Simulation summary

Q: What does DFT-r2SCAN give for B substituting for Si at the Σ3 (112)[1-10] symmetric tilt grain boundary in diamond-cubic Si (charge -1, GB area of 1.45 nm² per solute atom) (remark: not checked against measurements; no finite-size charge correction; its zero is rough, as the thin grains aren't like the bulk)?
A: The min E$_{seg}$ vs. substitutional solute in bulk Si (E$_{seg}$ < 0: segregation favored) is -0.26 eV.